{"compound": "UCo2In", "space_group": "Fm-3m", "method": "PBEsol", "average nearest-neighbor distance [Å]": 2.742, "lattice parameter along the a axis [Å]": 6.332, "average distance from the Co site to its 8 nearest neighbors [Å]": 2.742}
{"compound": "CoNi2Ge", "space_group": "P4/mmm", "system": "with the lattice vectors of CoNi2Sn", "method": "PBEsol", "average nearest-neighbor distance [Å]": 2.578, "average distance from the Ge site to its 12 nearest neighbors [Å]": 2.599}
{"compound": "Ag3CuS2", "space_group": "I4_1/a", "system": "+1.6% (001) biaxial strain, out-of-plane dimension fixed", "method": "r²SCAN", "average nearest-neighbor distance [Å]": 2.339, "shortest Ag–neighbor distance in the first coordination shell [Å]": 2.434, "longest Ag–neighbour distance in the first coordination sphere [Å]": 2.865}
{"compound": "Sr3V2O8", "space_group": "R-3m", "system": "+2% biaxial strain in the (10-10) plane, other dimensions held", "method": "HSE06", "average nearest-neighbor distance [Å]": 1.892, "shortest O–neighbor distance in the first coordination shell [Å]": 1.687, "longest O–neighbour distance in the first coordination sphere [Å]": 1.715}
{"compound": "SbAlO3", "space_group": "Cm", "system": "with the lattice vectors of SbGaO3", "method": "r²SCAN", "average nearest-neighbor distance [Å]": 1.885, "average distance from the Al site to its 5 nearest neighbors [Å]": 1.923}
{"compound": "C6H8N2O2Se", "space_group": "P21/c", "system": "on the lattice of C6H8N2O2S", "method": "rVV10", "average nearest-neighbor distance [Å]": 1.190, "average distance from the Se site to its 4 nearest neighbors [Å]": 1.769}
{"compound": "La2LuNiAl3Ge2", "space_group": "Amm2", "system": "+3% [010] uniaxial strain, lateral dimensions fixed", "method": "r²SCAN", "average nearest-neighbor distance [Å]": 2.738, "shortest Ni–neighbor distance in the first coordination shell [Å]": 2.614, "longest Ni–neighbour distance in the first coordination sphere [Å]": 3.039}
{"compound": "NbMoRuCo", "space_group": "F-43m", "system": "+2.4% uniaxial strain along [111], other dimensions held", "method": "PBEsol", "average nearest-neighbor distance [Å]": 2.607, "shortest Mo–neighbor distance in the first coordination shell [Å]": 2.600, "longest Mo–neighbour distance in the first coordination sphere [Å]": 2.818}
{"compound": "AuPd2In2", "space_group": "I4mm", "system": "with the lattice vectors of AuCu2In2", "method": "r²SCAN", "average nearest-neighbor distance [Å]": 2.748, "average distance from the Pd site to its 9 nearest neighbors [Å]": 2.777}
{"compound": "K2S3", "space_group": "Cmc21", "system": "+2.4% uniaxial strain along [100], other dimensions held", "method": "PBEsol", "average nearest-neighbor distance [Å]": 2.510, "shortest K–neighbor distance in the first coordination shell [Å]": 3.094, "longest K–neighbour distance in the first coordination sphere [Å]": 3.586}
{"compound": "CuFeS2", "space_group": "P-4m2", "system": "on the lattice of CuAlS2", "method": "r²SCAN", "average nearest-neighbor distance [Å]": 2.279, "average distance from the Fe site to its 4 nearest neighbors [Å]": 2.287}
{"compound": "CoPdNi2Si4", "space_group": "Pm", "system": "+3% biaxial strain in the (001) plane, other dimensions held", "method": "r²SCAN", "average nearest-neighbor distance [Å]": 2.318, "shortest Si–neighbor distance in the first coordination shell [Å]": 2.263, "longest Si–neighbour distance in the first coordination sphere [Å]": 2.868}